Computed values

1. Ca2Ag (Pnma), (110) surface, 5.3 Å film: r2SCAN average nearest-neighbor distance 2.979 Å, z_max − z_min of the slab's atomic positions 3.714 Å, minimum distance between any two atoms 2.842 Å
2. Ni2 Sb2 Sr1 (P4/nmm, #129): r2SCAN lattice parameter a 4.498 Å, unit cell dimension c 10.21 Å